First-principles data

Calculations on the TaV2C2(01-18) surface (R-3m) with r²SCAN yield a work function of 3.76 eV.